First-principles data

- Pt6VTa (P4/mmm), Hf_{V}, 1 out of 4: r2SCAN (remark: doubtful) average DOS within approximately ±0.4 eV of the Fermi level 0.473 states/eV per atom, spin polarization near E_F 57.47 %
- Hf2ScBa3O9 (P-3m1), Nb_{Hf}, 1 out of 4: PBEsol average DOS within approximately ±0.4 eV of the Fermi level 0.491 states/eV per atom
- TaMo3S7Se (P3m1), As substituting for Se, 1 in 4: BEEF-vdW average DOS within approximately ±0.4 eV of the Fermi level 0.315 states/eV per atom
- LaPtSb (P63mc), neutral Sb vacancy, 24-atom cell: PBEsol average DOS within approximately ±0.4 eV of the Fermi level 0.352 states/eV per atom
- Ni4ZrP2 (P42/mnm): PBEsol average DOS within approximately ±0.4 eV of the Fermi level 0.693 states/eV per atom
- Ti2TaCo3 (P4/mmm), Mg substituting for Ti, 1 in 8: PBEsol average DOS within approximately ±0.4 eV of the Fermi level 0.888 states/eV per atom
- MoVSb4 (Cm), Re_{Mo}, 1 out of 6: mBEEF average DOS within approximately ±0.4 eV of the Fermi level 0.513 states/eV per atom
- Cu4Sc3Y (P4/mmm), Zr_{Sc} (site 3 of 3), 1 out of 12: PBEsol (remark: doubtful: the average over energy may be far from the value at the Fermi level itself, and can even change the other way) average DOS within approximately ±0.4 eV of the Fermi level 0.849 states/eV per atom
- Ti5TaN6 (C2/m): PBEsol average DOS within approximately ±0.4 eV of the Fermi level 0.431 states/eV per atom
- MnPd2Sn (Fm-3m), Pb substituting for Sn, 1 in 8: PBEsol average DOS within approximately ±0.4 eV of the Fermi level 0.479 states/eV per atom, spin polarization near E_F -20.73 %, net spin magnetization integrated over the cell 33.01 μB, largest atomic spin magnetic moment 3.968 μB
- Ba2InTe4 (P21/m), neutral In vacancy, 28-atom cell: BEEF-vdW (remark: doubtful: the cells may differ in a second way, such as a distortion that only some of them made, so their differences needn't come from the stated change) average DOS within approximately ±0.4 eV of the Fermi level 0.566 states/eV per atom
- Pt3Sc3Mg2 (P63/mcm): TM average DOS within approximately ±0.4 eV of the Fermi level 0.696 states/eV per atom
- Zn2Ga (I4/mmm): WC average DOS within approximately ±0.4 eV of the Fermi level 0.247 states/eV per atom
- ordered BaIn2.5Ga1.5 (C222): PBEsol average DOS within approximately ±0.4 eV of the Fermi level 0.302 states/eV per atom
- TiHf5CN5 (Pm), V_{N}^0 (site 3 of 5), periodic cell with 24 atoms: PBEsol average DOS within approximately ±0.4 eV of the Fermi level 0.304 states/eV per atom
- AlRu2BiO6 (R3), In_{Al}, 1 out of 4: AM05 average DOS within approximately ±0.4 eV of the Fermi level 0.595 states/eV per atom, spin polarization near E_F -31.82 %, net spin magnetization integrated over the cell 7.374 μB, largest atomic spin magnetic moment 0.746 μB
- A15 PtTi3, Ge_{Ti}, 1 out of 24: HSE03 average DOS within approximately ±0.4 eV of the Fermi level 0.859 states/eV per atom
- HfY4N5 (I4/m): HSE06 average DOS within approximately ±0.4 eV of the Fermi level 0.120 states/eV per atom
- MoSi2-type AlAu2, Zn_{Al}, 1 out of 16: r2SCAN average DOS within approximately ±0.4 eV of the Fermi level 0.243 states/eV per atom
- Mo3Nb2Se10 (Cm): rVV10 average DOS within approximately ±0.4 eV of the Fermi level 0.353 states/eV per atom
- Bi4Au2Rh (C2/m), Au_{Rh}^0, periodic cell with 28 atoms: LDA average DOS within approximately ±0.4 eV of the Fermi level 0.471 states/eV per atom
- Zr4GeP2 (P21/m): HSE06 average DOS within approximately ±0.4 eV of the Fermi level 0.359 states/eV per atom
- Ga3BaSi (I4mm), Ba_{i}^0, periodic cell with 45 atoms: LDA average DOS within approximately ±0.4 eV of the Fermi level 0.344 states/eV per atom
- Cu3AsS4 (P-43m), Zn_{As}, 1 out of 8: HSE12s average DOS within approximately ±0.4 eV of the Fermi level 0.291 states/eV per atom